Calculated properties

We ran rev-vdW-DF2 on an ordered monolayer of the thiol C6H6S (R-SH → RS* + ½ H2, R = phenyl) on bare Cu(110) surface (Γ = 4.46 molecules nm⁻², 2/cell) (remark: not checked against measurements; without the metal adatoms that real thiolates bind; a thicker slab binds a little more weakly) and found that its average reaction energy per adsorbate (uncoated surface and gas as reference, negative = favourable) is -1.69 eV and its area-normalized reaction energy with respect to the uncoated substrate and the vapor (negative values favorable) is -7.5 eV/nm².